SiH2Cl2 adsorbed on bare Au(111), coverage 0.86 per nm², intact by rev-vdW-DF2 (remark: the same calculation in r2SCAN+rVV10 missed its lab check; the real surface's reconstruction is left out) → adsorption energy (negative if bound) -0.39 eV
N<sub>2</sub>H<sub>4</sub> coadsorbed with acac on Ru(10-15) (acac preadsorbed at 1.8 nm⁻²), 1.69 nm² cell, acac: acetylacetonate by RPBE//rev-vdW-DF2 (remark: the same calculation in rev-vdW-DF2 missed its lab check on clean surfaces) → adsorption energy E<sub>ads</sub> (negative = bound) -1.25 eV
adsorbed WF<sub>6</sub> on tetragonal WSi<sub>2</sub>(112) (Si termination, 18.5 W/nm² preadsorbed), simulation cell of 1.24 nm² in the surface plane by r²SCAN+rVV10//rev-vdW-DF2 (remark: the same calculation in rev-vdW-DF2 missed its lab check on clean surfaces; an adsorbed state may be short-lived; it may split as it lands; the layer is metastable) → adsorption energy E<sub>ads</sub> (negative = bound) -5.66 eV
H2O adsorbed on Rh(211) precovered with 1.7 hfac per nm², 1.78 nm² cell, hfac: hexafluoroacetylacetonate by rev-vdW-DF2 (remark: this method missed its lab check on clean surfaces; the layer rearranges into a lower form than its reference; the search may have missed a lower arrangement of the layer) → adsorption energy E<sub>ads</sub> (negative = bound) -1.06 eV
N<sub>2</sub>H<sub>4</sub> adsorbed on the Ir(111) surface with 1.9 preadsorbed Cp ligands per nm², simulation cell of 1.61 nm² in the surface plane by rev-vdW-DF2 (remark: this method missed its lab check on clean surfaces; the layer has a lower arrangement that the search missed) → adsorption energy E<sub>ads</sub> (negative = bound) -1.40 eV
Ta(NtBu)(NEt2)3 adsorbed on bare wurtzite ZnO(10-10), adsorbed without dissociation, 0.54/nm² by ωB97M-V//r²SCAN+rVV10 (remark: not checked against measurements) → adsorption energy (negative if bound) -3.35 eV
MoO<sub>2</sub>I<sub>2</sub> on H/Mo(321) at an H precoverage of 10.8 atoms/nm², simulation cell of 1.11 nm² in the surface plane by optB88-vdW//rev-vdW-DF2 (remark: the same calculation in rev-vdW-DF2 missed its lab check on clean surfaces; the layer rearranges into a higher form than its reference, and a lower one may exist; it may split as it lands) → adsorption energy E<sub>ads</sub> (negative = bound) -5.03 eV, adsorption energy difference from the bare surface (positive if weaker) 1.86 eV
AlH<sub>2</sub>(Me-amd) adsorbed on Al/Ru-terminated RuAl(110), Me-amd: N,N'-dimethylacetamidinate by RPBE//rev-vdW-DF2 (remark: the same calculation in rev-vdW-DF2 missed its lab check) → adsorption energy E<sub>ads</sub> (negative = bound) -3.06 eV, formation energy relative to Al(s), CH<sub>4</sub>(g), NH<sub>3</sub>(g) and H<sub>2</sub>(g) 1.92 eV
InMe3 adsorbed on bare amorphous Al2O3, coverage 0.90 per nm², intact by rev-vdW-DF2//r²SCAN+rVV10 (remark: not checked against measurements; partly dissociated, with a bond stretched by over 18%; one small patch, and a learned potential made the glass; at best metastable, as a reacted form is lower in r2SCAN+rVV10) → adsorption energy (negative if bound) -1.61 eV
atomic N adsorbed on Pt(111), with a quarter layer of O in fcc hollows (2×2), coverage of 0.94 nm⁻² by r²SCAN+rVV10 (remark: not checked against measurements; the program warned about an electronic state; a lower site may have been missed; at best metastable, as a reacted form is lower in r2SCAN+rVV10; a bond of the surface opens) → adsorption energy (negative if bound) -3.95 eV, binding energy relative to ½ N<sub>2</sub> (negative = more stable than ½ N<sub>2</sub>) 0.84 eV
CH<sub>4</sub> adsorbate on Ge(111) with a complete Ge–Cl termination layer, adsorbed without dissociation, 0.80/nm² by ωB97M-V//r²SCAN+rVV10 (remark: not checked against measurements) → adsorption energy (negative if bound) -0.11 eV
HNMe2 adsorbed on bare tetragonal SrTiO3(001), SrO-ended, adsorbed without dissociation, 0.83/nm² by rev-vdW-DF2//r²SCAN+rVV10 (remark: the real surface's reconstruction is left out) → adsorption energy (negative if bound) -0.79 eV
CoH(PF3)4 adsorbed on Co/Si-terminated CoSi2(110) by optB88-vdW//rev-vdW-DF2 (remark: the same calculation in rev-vdW-DF2 missed its lab check) → adsorption energy E<sub>ads</sub> (negative = bound) -0.75 eV, formation energy relative to Co(s), HF(g), PH<sub>3</sub>(g) and H<sub>2</sub>(g) -8.95 eV
CCTBA adsorbate on a pristine tantalum(110) surface, adsorbed without dissociation, 0.81/nm² by vdW-DF2 (remark: the same calculation in r2SCAN+rVV10 missed its lab check; partly dissociated, with a bond stretched by over 18%; at best metastable, as a reacted form is lower in r2SCAN+rVV10) → adsorption energy (negative if bound) -6.64 eV
acetylacetone (enol) adsorbed on amorphous Ta2O5 with 4.7 OH per nm², adsorbed without dissociation, 0.79/nm² by HSE06-D3//r²SCAN+rVV10 (remark: not checked against measurements; one small patch, and a learned potential made the glass; the surface is metastable, as it has a lower form) → adsorption energy (negative if bound) -1.47 eV
Co(CO)3(NO) adsorbed on Al/Co-terminated CoAl(110) precovered with 3.3 C2H5 per nm², 0.91 nm² cell by RPBE//rev-vdW-DF2 (remark: the same calculation in rev-vdW-DF2 missed its lab check on clean surfaces) → adsorption energy E<sub>ads</sub> (negative = bound) -1.03 eV